Compound	Space group	Functional	net magnetization [μB/atom]
Ba2ScGeO6	Fm-3m	r²SCAN	0.10
(NH₄)₃KCu₂Cl₈·4H₂O	No. 81	r2SCAN+U+rVV10	0.05
Co2RhPt3	Cmmm	r²SCAN	1.07
FeCoAl₂	No. 139	r²SCAN	0.00
Li₂MgVO₄	No. 10	r2SCAN+U	0.00
Zr₂CoZn	No. 38	r²SCAN	0.00
KCdUCl₆	No. 163	r2SCAN+U	0.33
RhPd₄Au	No. 12	r²SCAN	0.45
AgCu2SiS4	I-42m	r²SCAN	0.09
Tl₃UF₇	No. 8	r2SCAN+U	0.18
CaNb₃O₆	No. 71	r²SCAN	0.00
O1-lithium titanium disulfide	-	r²SCAN	0.22